Simulation summary

crystal	system	theory	remark	result
gaseous Sc(OH)⁻	anion of: hydroxoscandium	ωB97M-V//ωB97X-D3(BJ)	-	GS spin multiplicity 2
gaseous Cu(OiPr)⁺	cation of: isopropoxocopper	ωB97M-V//ωB97X-D3(BJ)	-	GS spin multiplicity 2
gaseous GaCl(PH3)	name: chloro(phosphine)gallium	ωB97M-V//ωB97X-D3(BJ)	-	GS spin multiplicity 1
gaseous WOI⁻	anion of: iodooxotungsten	ωB97M-V//ωB97X-D3(BJ)	a ground state's spin is unsure	GS spin multiplicity 3
gaseous Mo(OHCH2O)(OH)I2	-	ωB97M-V//ωB97X-D3(BJ)	-	GS spin multiplicity 3
gaseous FeH(CO)2⁻	anion of: dicarbonylhydridoiron	ωB97M-V//ωB97X-D3(BJ)	spin-contaminated	GS spin multiplicity 3
gaseous Ir(O)H2⁺	cation of: dihydridooxoiridium	ωB97M-V//ωB97X-D3(BJ)	-	GS spin multiplicity 3
gaseous [MoCl5]2	-	ωB97M-V//PBE0-D3(BJ)	a ground state's spin is unsure	multiplicity of the most stable spin state 3